crystal & space group & case & functional & remark & result \\
\hline
monoclinic La$_{3}$Mo$_{2}$WN$_{6}$ & C2/m, #12 & - & HISS & - & DOS near E$_{F}$ (about ±0.4 eV) 0.229 states/eV per atom; mixing energy relative to LaMoN$_{2}$ and LaWN$_{2}$ in the P4/mmm structure -8.794 meV atom⁻¹ \\
tetragonal FeAl$_{5}$ & I4/mcm, #140 & neutral vacancy on the iron sublattice, cell size N$_{atoms}$ = 24 & WC & - & DOS near E$_{F}$ (about ±0.4 eV) 0.503 states/eV per atom \\
tetragonal Ti$_{5}$Se$_{4}$ (001) & I4/m, #87 & 6.9 Å thin film & HSEsol & - & computed band gap 0.00 eV \\
stannite Cu$_{2}$HgSnSe$_{4}$ & I$\bar{4}$2m, #121 & gold replacing copper, 1 of 8 replaced & DFT (PBEsol) & - & energy of substitution 0.65 eV \\
tetragonal Hg$_{3}$Zn$_{4}$S$_{7}$ & I$\bar{4}$m2, #119 & neutral mercury-on-zinc antisite (site 2 of 2), supercell size: 28 atoms, reference: pure elements & HSE06 hybrid DFT & doubtful: it includes the strain energy of another functional's geometry & E$_{form}$ 1.55 eV \\
TiPdZnAl & F-43m & (110) surface, 4.4 Å film & MS-PBEl & - & DOS near E$_{F}$ (about ±0.2 eV) 1.003 states/eV per atom \\
tetragonal MnCoGa (100) & I4mm, #107 & 5.9 Å thin film & HSE12 & doubtful: it includes the strain energy of another functional's geometry & surface energy 1.72 J m⁻² \\
tetragonal Zr$_{2}$RuGe$_{2}$ (100) & P4/mbm, #127 & 9.7 Å thin film & r2SCAN+D3(BJ) & - & DOS near E$_{F}$ (about ±0.2 eV) 0.659 states/eV per atom \\